Formula, Space group, System, Method, Remark, Result
"C at the Σ3 STGB (boundary plane (111), tilt axis [1-10]) in bcc Mo", -, GB solute coverage = 1.45 atoms nm⁻², DFT (PBEsol), the same calculation in r2SCAN missed its lab check, "segregation energy at the most stable site, relative to the most stable site in bulk Mo (negative = bound) -2.40 eV"
α-quartz SiO2, P3221, "interstitial O, charge -1, C1 symmetry, atom: the defect's O, with 2 Si and 1 O as neighbours", PBEsol at r2SCAN's lattice, -, "ω_E (stiffest axis, all other atoms clamped) 644 cm⁻¹"
CH3CH2CH2CH3 adsorbed on Co/Si-terminated CoSi(100), -, -, rev-vdW-DF2, this method missed its lab check on binding energies, "G_ads (harmonic), 10 Pa, 200 °C 0.57 eV; G_ads (harmonic), 10 Pa, 300 °C 0.80 eV; G_ads (harmonic), 10 Pa, 400 °C 1.03 eV"
hydroxylated m-ZrO2(-111) surface (4.5 bridging OH/nm²), -, "reaction Ru(tmm)(CO)3 → Ru(tmm)(CO)2* + CO (Ru(tmm)(CO)3 = tricarbonyl(trimethylenemethane)ruthenium) at a full inhibitor layer of 3-hexyne (bound by hexyne + H* → C6H11*; 3.0 per nm²), supercell area 1.33 nm², p_gas = 10 Pa", transition-state theory on ωB97M-V//r2SCAN+rVV10, "not checked against measurements; from a constrained structure, not a true saddle; the final products' energy is unknown; with estimated vibrations", "log10(net TOF / s⁻¹) at 150 °C, without competing reactions -46.2; log10(net TOF / s⁻¹) at 250 °C, without competing reactions -37.5; log10(net TOF / s⁻¹) at 350 °C, without competing reactions -31.6"
diplatinum silicide, I4/mmm, Pt_{i} center, r2SCAN meta-GGA, not checked against measurements, effective formation energy at 300 °C and exact stoichiometry 2.87 eV
the reaction MoH2Cp2* + H* → MoH2(Cp)* + CpH* on Si-terminated tetragonal MoSi2(112), -, -, r2SCAN+rVV10//rev-vdW-DF2, this method puts whole depositions too far uphill, "reaction energy E_rxn, non-interacting separate adsorbates -1.71 eV"
CoCl(a) → Co(a) + Cl(a) dissociation step on the Co(0001) facet, -, -, rev-vdW-DF2, the saddle has no imaginary mode on a rigid slab, breaking Co-Cl bond distance at the TS 3.10 Å; Bader charge on the adsorbate in the transition state (net) -0.41 e; ZPVE correction to the forward barrier height -0.01 eV
a single W adatom on monolayer MoSe2, -, -, DFT (PBEsol), "the same calculation in r2SCAN+rVV10 missed its lab check on barriers; the adatom is metastable, as it's lower once it enters or rearranges the surface; it may sink or react before it hops", activation energy for adatom hopping along the easiest direction 0.605 eV
yttrium aluminum silicide YAlSi, Cmcm, "structure optimized with r2SCAN, axes chosen so that b > c > a", LAK, -, G/A (ballistic) across (001) 0.368 ×10¹⁵ S/m²; G/A (ballistic) across (100) 0.503 ×10¹⁵ S/m²; G/A (ballistic) across (010) 0.260 ×10¹⁵ S/m²; G/A (ballistic) across (110) 0.477 ×10¹⁵ S/m²; G/A (ballistic) across (101) 0.452 ×10¹⁵ S/m²; G/A (ballistic) across (011) 0.356 ×10¹⁵ S/m²
Mg in place of one Pt atom 4.0 Å below the Si-terminated PtSi(011) surface, -, axes b < a < c, rev-vdW-DF2, this method missed its lab check on pure metals, substitutional energy of Mg at the Pt site (μ_Mg and μ_Pt from the pure solids) 1.54 eV
"amorphous multicomponent oxide with In, Ga and Zn cations in a mole ratio of 10:1:1", -, "In atom (bonded to 5 O; to 6 O without the defect; 2.22 Å from the defect) at an O vacancy (charge +2; the missing O was bonded to 3 In; nearest metals In at 1.9 Å, In at 2.2 Å, In at 2.6 Å, In at 3.5 Å and In at 3.7 Å)", r2SCAN meta-GGA, "such values missed their lab check, which had only other elements; a learned potential made the glass; the structure isn't a minimum in HSE06; includes a lasting rearrangement of the glass", C_Q(¹¹⁵In) -157 MHz; electric-field-gradient (EFG) asymmetry η 0.40
low-density a-InGaZnO4 (ρ = 5.24 g/cm³), -, "O atom (bonded to 2 In, 1 Ga and 1 Zn at 1.90 to 2.26 Å), melt-quench model no. 5, without defects", HSE06 on r2SCAN geometries, such values missed their lab check; a learned potential made the glass, nuclear quadrupole coupling constant C_Q of ¹⁷O -2.27 MHz
clean Ru(0001), -, "surface Ru atom (bonded to 9 Ru, and to I of the adsorbate; level with the adsorbate-free surface's top heavy atom; one of 9 alike) beside reacted TiI4 (split into I3Ti (on Ru) and I (on Ru)), adsorbed at an areal density of 0.99/nm²", PBEsol ΔSCF on r2SCAN+rVV10 geometries, "its lab check passed, but had no case like this; other products may be lower", Ru 3d5/2 core-electron binding energy (CEBE) from E_F on a scale anchored to one measured line 279.69 eV; binding energy offset of the ruthenium 3d5/2 photoemission peak from the substrate's own peak -0.30 eV
water attack on cluster-modeled SiO2 (Si(OH)3-OSiH3) with Si-O bond rupture in aqueous solution, -, "extra explicit H2O: 4, medium: pure water, mechanism: associative", PBE0-D3(BJ)/SMD//B3LYP-D4, this method missed its lab check, "effective activation Gibbs energy at 25 °C (maximum rise above the lowest preceding minimum, reactants included) 80.2 kJ mol⁻¹; log10 of the Eyring rate constant per bond (s⁻¹) in pure water at 25 °C -1.2"
"C2H6 adsorbate on a fluorinated m-HfO2(-111) slab, 18.3 F atoms/nm²", -, "adsorbed as the whole molecule, 0.76 per square nanometre", r2SCAN+rVV10, "not checked against measurements; the surface is metastable, as it has a lower form", E_ads (negative for stable adsorption) -0.27 eV
rock-salt magnesium monoxide, -, "V_{Mg} center, charge 0, spin 1, about D4h symmetry, nucleus: Mg with 6 O at 2.04 to 2.14 Å, 2.14 Å from the atom with the most spin, mean of 8 alike", PBEsol on HSE06 geometries, "HSE06, which gave the structure, may spread the hole too far; the isotropic part lacks core polarization", A_iso(²⁵Mg) 1.05 MHz; magnesium-25 anisotropic HFCC b defined by A∥ = a_iso + 2b -0.04 MHz